First-principles data

* WV (space group Cmmm), (001) in-plane biaxial strain of -1%: PBE DOS at the Fermi level 0.878 states/eV per atom, mean Fermi speed 5.109 10⁵ m/s, average in-plane stress (tensile positive) -3.663 GPa
* MgZn2O3 (space group P63mc), at 3 GPa: PW91 V/N 11.9 Å3/atom
* AlZrN2 (space group P-3m1): PBE DOS within ~0.2 eV of EF 0.248 states/eV per atom, mean Fermi speed 6.886 10⁵ m/s
* AlGaO3 (space group R32): SevenNet-0+D3(BJ) (machine-learned potential) V/N 9.2 Å3/atom
* CdSnO2 (space group I4mm): HSE06@PBE calculated smallest direct gap 1.300 eV
* AlB4N5 (space group R3m), (10-10) in-plane biaxial strain of -2%: PBEsol electron effective mass 0.47 m_e
* BeZnSeTe (space group P3m1): PW91 (remark: doubtful: it includes the strain energy of another functional's geometry) formation enthalpy -0.57 eV atom⁻¹
* L10 PdPt (space group P4/mmm): PET-OMAD-S (machine-learned potential) modulus of rigidity (Hill average) 55.82 GPa, Young's modulus (Voigt–Reuss–Hill average) 155.3 GPa, C11 353.6 GPa, C12 156.9 GPa, C13 209.2 GPa, C33 283.0 GPa
* alpha-nickel(II) sulfide (space group P6_3/mmc), (0001) in-plane biaxial strain of +3.6%: PBE DOS within ~0.2 eV of EF 0.764 states/eV per atom, mean Fermi speed 3.273 10⁵ m/s, ΔE vs. the undeformed cell 23.43 meV per atom, average in-plane stress (tensile positive) 7.514 GPa
* gallium vanadate (space group Cmmm), external pressure of 5 GPa: PBEsol electron effective mass 0.74 m_e
* Mg2ZnO3 (space group P-3m1), +0.5% biaxial strain in the (11-20) plane: PBEsol electron effective mass 0.30 m_e
* Al4AgPd (space group P4/mmm), in the PdCuAl4 lattice: LDA DOS within ~0.2 eV of EF 0.321 states/eV per atom